Computed values

compound & case & method & remark & result \\
\hline
amorphous InGaZnO4 (cooled at 3 K/ps) & Ga atom (bonded to 4 O; to 5 O without the defect; 1.98 Å from the defect) at an O vacancy (charge +2; the missing O was bonded to 1 Ga and 2 Zn; nearest metals Ga at 2.0 Å, Zn at 2.1 Å, Zn at 2.7 Å, Ga at 3.1 Å and Ga at 3.1 Å) & r2SCAN & such values missed their lab check; a learned potential made the glass; the structure isn't a minimum in HSE06; includes a lasting rearrangement of the glass & quadrupole coupling C_Q of ⁷¹Ga 29.1 MHz; field-gradient asymmetry η 0.18 \\
amorphous phase of In-Ga-Zn-O with 1:4:1 cation stoichiometry & Ga atom (bonded to 4 O; to 5 O without the defect; 2.05 Å from the defect) at an O vacancy (charge +2; the missing O was bonded to 3 Ga; nearest metals Ga at 2.0 Å, Ga at 2.1 Å, Ga at 2.2 Å, Ga at 2.9 Å and Ga at 3.5 Å) & LAK on r2SCAN geometries & such values missed their lab check; a learned potential made the glass; includes a lasting rearrangement of the glass; the sign means little, as η is near 1 & quadrupole coupling C_Q of ⁷¹Ga 20.0 MHz \\
amorphous phase of In-Ga-Zn-O with 1:3:2 cation stoichiometry & Ga atom (bonded to 4 O; 2.78 Å from the defect) at an O vacancy holding one H (charge +1; as H on metal; the missing O was bonded to 1 In and 3 Ga; nearest metals Ga at 1.6 Å, Ga at 2.3 Å, In at 2.4 Å, Ga at 2.5 Å and Ga at 3.1 Å) & r2SCAN & such values missed their lab check; a learned potential made the glass & quadrupole coupling C_Q of ⁷¹Ga 14.2 MHz; field-gradient asymmetry η 0.77 \\
am-Ga₂O₃ & Ga atom (bonded to 4 O; to 5 O without the defect; 2.54 Å from the defect) at an O vacancy holding one H (charge +1; as H on metal; the missing O was bonded to 3 Ga; nearest metals Ga at 1.7 Å, Ga at 1.9 Å, Ga at 2.5 Å, Ga at 3.1 Å and Ga at 3.5 Å) & HSE06 on r2SCAN geometries & such values missed their lab check; a learned potential made the glass & quadrupole coupling C_Q of ⁷¹Ga 47.2 MHz \\
amorphous In-Ga-Zn oxide (In:Ga:Zn = 3:1:2) & Ga atom (bonded to 4 O; 3.50 Å from the defect) at an O vacancy holding one H (charge -1; as H on metal; the missing O was bonded to 4 In; nearest metals In at 1.9 Å, In at 2.0 Å, In at 2.3 Å, In at 2.3 Å and Ga at 3.5 Å) & r2SCAN & such values missed their lab check; a learned potential made the glass; metals trap two of the electrons, and in HSE06 such forms are almost never as stable as charge +1 & quadrupole coupling C_Q of ⁷¹Ga 11.8 MHz; field-gradient asymmetry η 0.78 \\